DFT results

Crystal; Symmetry; Theory; net magnetization [μ_B/atom]
hexagonal NbMn4Rh3; P-6m2, #187; r²SCAN; 0.86